First-principles data

[HSE06] LaMg6In2 [P4/mmm]: atomic volume = 25 Å³ per atom
[r²SCAN] B2NAs [P-4m2], -0.8% uniaxial strain along [001]: atomic volume = 10 Å³ per atom